Calculated properties

When CaAuBi in F-43m (gap: HSE06, wavelength: 193, period: 100, width: 30, height: 150) is calculated with Meep, on r2SCAN, the wire grid polarizer contrast ratio at 193 nm is 15.3 dB and the transmission of the wire grid at 193 nm is 30 %. When Y4Ni3Ir in Pmm2 is calculated with G₀W₀@r2SCAN, the hot-electron lifetime at 2 eV (G0W0) is 4.7 fs, the single-shot GW inelastic MFP of excited electrons at 2 eV is 1.6 nm, the single-shot GW inelastic MFP of excited electrons at 5 eV is 0.4 nm, the τ_h at 2 eV (G₀W₀) is 4.1 fs and the G0W0 hole inelastic mean free path at 2 eV is 0.5 nm.